Compound & Symmetry & Method & Remark & Result & experiment \\
\hline
isoferroplatinum (Pt$_3$Fe) & - & DFT-r2SCAN & - & highest magnetic moment on any atom 3.61 μB; spontaneous magnetization 0.00 T; spin polarization ratio at the Fermi energy (absolute value) 0.00 %; energy by which FM order is favored over the best competing order -36 meV per magnetic atom & ordered moment 3.3 μB (Cu3Au type, for Fe, 0 K, saturation moment); Pt3Fe (disordered fcc, Fm-3m): saturation moment per atom 1 μB (disordered by cold working, low temperature) \\
AgSbTe (201) surface & Pnma & r²SCAN+rVV10 & perhaps lowered by a distortion & surface energy γ 0.35 J/m^2 & - \\
TiLi$_8$O$_6$ & R$\bar{3}$ & DFT-r2SCAN & - & formation energy per atom -2.33 eV per atom & - \\
GaCd$_2$CuTe$_4$ & I$\bar{4}$2m & DFT-r2SCAN & - & high-frequency dielectric constant ε$_∞$ (r2SCAN) 9.47 & - \\
Au$_3$Pd & I4/mmm & derived from r²SCAN and from the RPA on formation and cohesion (on r²SCAN's orbitals) & - & discrepancy in energy of formation between the random-phase approximation and the exchange-correlation functional 0.023 eV per atom & - \\
MnNiRhSn & F-43m & DFT-r2SCAN & - & crystal density 9.50 g/cm3; energy relative to competing phases 52 meV atom⁻¹; cohesive energy (E$_{coh}$) 4.52 eV per atom; total DOS at the Fermi energy 0.83 per eV per atom & - \\
SnGeS$_4$ & I$\bar{4}$ & DFT-r2SCAN & - & volume per atom 26.5 A^3/atom & - \\
TlY$_2$LiO (211) surface & P4/mmm & DFT-r2SCAN & - & work function 3.06 eV & - \\
stannite SnBeCu$_2$S$_4$ (001) surface & - & DFT-r2SCAN & may be polar & surface energy γ 1.29 J/m^2 & - \\
ZrCoSi & Pnma & DFT-r2SCAN & the magnetic order is undecided & net magnetization 0.27 Bohr magnetons per atom & - \\
Al$_2$SiO$_5$ & Pnnm & DFT-r2SCAN & - & compression modulus 159 GPa & bulk modulus 158 GPa (andalusite) \\
NaAl3Si3O11 & P21/c & DFT-r2SCAN & - & G 22 GPa; Young's modulus 56 GPa & - \\
Na$_2$BO$_3$H & Pnma & DFT-HSE06 & - & calculated E$_g$ 5.73 eV & - \\
Pt$_4$Zn$_3$CaO$_{12}$ & Im$\bar{3}$ & DFT-r2SCAN & - & formation energy per atom -1.12 eV per atom & - \\
Al$_{16}$Rh$_7$Ti$_6$ & Fm$\bar{3}$m & DFT-PBEsol & - & net magnetization 0.00 Bohr magnetons per atom & - \\
AgZn2GaSe4 & I-42m & a learned potential, quasi-harmonic to first order, on a structure that the potential relaxed and DFT didn't & - & thermal expansion coefficient along the c axis at 300 K from a machine-learned potential 2.7 ppm/°C & - \\